| Crystal | Space group | Theory | Shear modulus G [GPa] | Young's modulus (Y) [GPa] |
|---|---|---|---|---|
| ZrY2O5 | Pnma | r2SCAN meta-GGA | 75 | 194 |